Formula	Symmetry	Case	Functional	Work function Φ [eV]
Cr$_{4}$CuMnSe$_{8}$	F$\bar{4}$3m, cubic	(311) surface, terminated by 2 Se (out of 3 Se), with Se beneath	r2SCAN	5.5
GeIrLa	I4$_{1}$md, tetragonal	(001) surface, terminated by a half-occupied layer of La, with Ir beneath	r2SCAN	2.7
Al$_{3}$Hf$_{2}$	Fdd2, orthorhombic	(010) surface, Al-terminated, with Hf beneath	r2SCAN	4.4
EuIrSi3	I4mm	(001) surface, ending in Ir over 2 Si	r2SCAN	4.7